First-principles data

- MnSmSbO (space group P4/nmm): r2SCAN heat of formation -1.95 eV/atom
- Sc8Sb4S3 (space group R-3m): r2SCAN heat of formation -1.34 eV/atom
- Hf5MnZn4 (space group P4/mmm): r2SCAN heat of formation -0.21 eV/atom
- Cu3BaSi2 (space group C2/m): r2SCAN heat of formation -0.23 eV/atom
- V4SrRb2O12 (space group P4/nbm): r2SCAN+U heat of formation -2.56 eV/atom
- Mg3CdZn12Te16 (space group I-4m2): HSEsol heat of formation -0.65 eV/atom
- Bi2Sb2S3 (space group R-3m): r2SCAN+D4 heat of formation -0.29 eV/atom
- marcasite-type ruthenium dinitride: r2SCAN heat of formation 0.26 eV/atom
- In5Ni2Sc4 (space group P2/m): r2SCAN heat of formation -0.54 eV/atom
- NaSbI4 (space group C2/m): r2SCAN+rVV10 heat of formation -0.71 eV/atom
- N16S15F48Te (space group Cm): HSE06+D3 heat of formation -0.84 eV/atom
- Sr2MgTeO6 (space group I4/m): r2SCAN+rVV10 heat of formation -2.64 eV/atom
- PtCa2N2 (space group I4/mmm): r2SCAN heat of formation -0.86 eV/atom
- V3Sr2O9 (space group Cc): r2SCAN+U heat of formation -2.85 eV/atom
- Cu2Pd5La5 (space group C2/m): r2SCAN heat of formation -0.67 eV/atom
- chalcopyrite copper gallium ditelluride (space group I-42d): r2SCAN+rVV10 heat of formation -0.32 eV/atom [expt.: formation enthalpy = -168.2 kJ/mol]
- Ag2HgGeTeSe3 (space group Cm): r2SCAN heat of formation -0.21 eV/atom
- Tl2Ca3Cl8 (space group R-3m): r2SCAN heat of formation -2.25 eV/atom
- MgCdTe2 (space group P-4m2): r2SCAN+rVV10 heat of formation -0.77 eV/atom
- LaAs2P3 (space group P21/m): HSE06 heat of formation -0.58 eV/atom
- perovskite praseodymium orthogallate: r2SCAN+rVV10 heat of formation -2.98 eV/atom
- Al2Cu4La (space group Pnma): r2SCAN heat of formation -0.33 eV/atom
- Sc2YN3 (space group C2/m): r2SCAN heat of formation -2.05 eV/atom
- Pb5Ca6 (space group Immm): r2SCAN+rVV10 heat of formation -0.63 eV/atom